First-principles data

1. BaMnO3 in R3m, +1.5% biaxial strain in the (0001) plane: mBJ magnetic moment 0.20 μB/atom
2. MnFePd2 in P4/mmm, on the lattice of MnFeNi2: PBE (remark: doubtful) magnetic moment 1.35 μB/atom